{"formula": "Be₃SiPS₂Cl₃", "sg": "I2₁2₁2₁", "xc": "HSE06 hybrid DFT", "calculated band gap Eg [eV]": 3.8}